GaGeAs2 (P-3m1)
functional: r2SCAN+rVV10
net magnetic moment μ: 0.0 μB per atom

Ag2 Be1 Ge1 O4 (I-4)
functional: r2SCAN
calculated bandgap: 1.0 eV

O6 Pd2 Ti1 (P42/mnm), (111) surface plane
functional: r2SCAN
remark: may be polar
surface energy per unit area: 1.5 J/m2

P6 Pd1 Pt2 (P21/c)
functional: GLLB-SC
calculated E_g (GLLB-SC): 0.79 eV

Cr1 Na1 Ni1 O8 P2 (Cm), temperature: 300
functional: r2SCAN+U
remark: without scattering by spins
largest eigenvalue of κ_lat (r2SCAN+U, phonon BTE, T = 300 K): 5.51 W/m-K
directionally averaged isotopically pure lattice thermal conductivity κ_lat at 300 K from the Boltzmann transport equation with r²SCAN+U: 4.57 W/m-K
lattice thermal conductivity along the a axis at 300 K from the Boltzmann transport equation with r2SCAN+U: 5.02 W/m-K
κ_lat,b (300 K, BTE, r²SCAN+U): 5.20 W/m-K
c-axis lattice thermal conductivity at 300 K from the Boltzmann transport equation with r2SCAN+U: 3.35 W/m-K

PbSe2 (I4/mcm)
functional: r2SCAN with spin-orbit coupling
signed inversion gap at the r2SCAN level (positive if normal, negative if inverted): 0.90 eV

Ga3 Li2 Ni1 (P-3m1)
functional: r2SCAN
B_0: 75 GPa

Au1 Pd2 Ra2 (Cmce), spin-orbit: if heavy
functional: Eliashberg theory (on r2SCAN's linear response, with PBEsol's spin-orbit correction)
ξ_0 (clean limit, r2SCAN + any SOC correction): 924 nm
product λ⟨ω²⟩ of EPC constant and mean square phonon frequency: 25 meV²

Cd1 Ni1 O4 Pt1 (P4122), temperature: 300, grain: 50, mass of: Cd, mass: 200.6
functional: Boltzmann equation in r2SCAN+U, with Cd's mass set to 200.6
remark: without scattering by spins
b-axis lattice thermal conductivity κ_l at T = 300 K from Boltzmann transport theory in r2SCAN+U, with one element assigned a different mass: 10.11 W/m-K
r²SCAN+U Boltzmann transport lattice thermal conductivity κ_lat along c at 300 K with one element assigned a different mass: 12.14 W/m-K
r2SCAN+U mean phonon thermal conductivity κ_ph from the Boltzmann transport equation for 50 nm grains at 300 K with the mass of one atomic species altered: 3.70 W/m-K

Be2 Pd1 Se3 (P42/mmc), temperature: 300
functional: r2SCAN
c-axis κ_lat at 300 K from first-principles Boltzmann transport (r²SCAN): 11.68 W/m-K

Mg2 S1 Se1 (R3m), temperature: 300
functional: r2SCAN
LTC in the direction of easiest heat flow at 300 K from the phonon Boltzmann equation at the r2SCAN level: 22.72 W/m-K
lattice contribution to the thermal conductivity at 300 K (directional average, single isotope per element, r2SCAN + BTE): 21.72 W/m-K
4ph scattering rate Γ_4ph normalised by the total rate for heat-carrying modes at 300 K (BTE with r2SCAN force constants): 10.5 %
phonon mean free path at 50% cumulative lattice thermal conductivity at 300 K (BTE, r2SCAN): 79.3 nm
r2SCAN phonon thermal conductivity in the a direction at 300 K from Boltzmann transport theory: 22.72 W/m-K
lattice thermal conductivity along the b axis at 300 K (BTE, r2SCAN): 22.72 W/m-K

C2 N1 Nb1 Ti2 (P-3m1), spin-orbit: if heavy
functional: isotropic Eliashberg theory in r2SCAN
r2SCAN-based isotropic Migdal–Eliashberg critical temperature corrected for spin-orbit interaction where applicable: 5.8 K